Co substituting for Pt (14-fold site) in CaSc2Pt3 (P4/mmm) (1 in 12) was studied in WC (remark: doubtful: it includes the strain energy of another functional's geometry), where its substitution energy equals 2.01 eV.